| compound | symmetry | case | theory | result |
|---|---|---|---|---|
| Ba4Au3 | - | (10-11) slab, approximately 9 Å thick | DFT-r2SCAN | work function 2.5 eV |
| Li2UN2 (11-20) surface | P-3m1, no. 164 | film thickness 6.9 Å | DFT-PBEsol | DOS within ~0.2 eV of EF 0.857 states/eV per atom; spin polarisation in the vicinity of the Fermi level 85.30 %; largest atomic spin magnetic moment 1.274 Bohr magnetons |